Simulation summary

Within r2SCAN with spin–orbit coupling, Ag6BaTe4 (space group #8) is found to have an energy separation of the spin-split valence bands of 36 meV, a valence-band linear Rashba/Dresselhaus spin-splitting coefficient of 1.5 eV Å, a spin-splitting energy ΔE (CB) of 34 meV and a conduction-band spin-splitting coefficient α of 1.4 eV Å.
Within r2SCAN with spin–orbit coupling, C26H38N6S2 (space group #2) is found to have an energy separation of the spin-split valence bands of 0.00 meV, a valence-band linear Rashba/Dresselhaus spin-splitting coefficient of 0.00 eV Å, a spin-splitting energy ΔE (CB) of 0.00 meV and a conduction-band spin-splitting coefficient α of 0.00 eV Å.
ordered NaI0.2Br0.8 (space group #139) was studied in r2SCAN with spin–orbit coupling, where its energy separation of the spin-split valence bands equals 0.00 meV, its valence-band linear Rashba/Dresselhaus spin-splitting coefficient equals 0.00 eV Å, its spin-splitting energy ΔE (CB) equals 0.00 meV and its conduction-band spin-splitting coefficient α equals 0.00 eV Å.
Within r2SCAN with spin–orbit coupling, C9H8N2 (space group #7) is found to have an energy separation of the spin-split valence bands of 0.00 meV and a spin-splitting energy ΔE (CB) of 0.00 meV.
BiCdCl6Cs (space group #149) was studied in r2SCAN with spin–orbit coupling, where its energy separation of the spin-split valence bands equals 11 meV and its spin-splitting energy ΔE (CB) equals 240 meV.
F8Ga2Ti (space group #12) was studied in r2SCAN with spin–orbit coupling, where its energy separation of the spin-split valence bands equals 0.00 meV, its valence-band linear Rashba/Dresselhaus spin-splitting coefficient equals 0.00 eV Å, its spin-splitting energy ΔE (CB) equals 0.00 meV and its conduction-band spin-splitting coefficient α equals 0.00 eV Å.
C7H8S (space group #14) was studied in r2SCAN with spin–orbit coupling, where its energy separation of the spin-split valence bands equals 0.00 meV, its valence-band linear Rashba/Dresselhaus spin-splitting coefficient equals 0.00 eV Å, its spin-splitting energy ΔE (CB) equals 0.00 meV and its conduction-band spin-splitting coefficient α equals 0.00 eV Å.
Within r2SCAN with spin–orbit coupling, Sr3Si4 (space group P42/mnm) is found to have an energy separation of the spin-split valence bands of 0.00 meV, a valence-band linear Rashba/Dresselhaus spin-splitting coefficient of 0.00 eV Å, a spin-splitting energy ΔE (CB) of 0.00 meV and a conduction-band spin-splitting coefficient α of 0.00 eV Å.